DFT results

## wurtzite gallium nitride, B_Ga–N_i, charge +2, spin 1/2, about Cs symmetry, nucleus: Ga with 4 N at 1.91 to 2.00 Å, 2.78 Å from the atom with the most spin, mean of 4 alike
DD-PBE0 on HSE06 geometries results
⁶⁹Ga quadrupole coupling constant: 31.4 MHz
∫(ρ↑ − ρ↓) dV over the atom's Voronoi cell: 0.022 electrons

## β-Ga2O3 (C2/m), N on O's site next to a vacancy of Ga, charge +3, spin 1/2, on the Ga site with 4 O at a mean 1.84 Å and the O site with 3 Ga at a mean 1.91 Å, about Cs symmetry, nucleus: Ga with 5 O at 1.89 to 2.05 Å, 3.52 Å from the atom with the most spin, mean of 2 alike
r2SCAN on HSE06 geometries results
⁶⁹Ga quadrupole coupling constant: 28.6 MHz
∫(ρ↑ − ρ↓) dV over the atom's Voronoi cell: 0.005 electrons

## InGaZnO₄ (#10), Tc dopant on a Ga site, Ga and Zn ordered in rows, charge +2, spin 1, about Cs symmetry, nucleus: Ga with 4 O at 1.85 to 1.90 Å, 3.26 Å from the atom with the most spin
DD-PBE0 on HSE06 geometries results
⁶⁹Ga quadrupole coupling constant: 9.55 MHz
∫(ρ↑ − ρ↓) dV over the atom's Voronoi cell: 0.006 electrons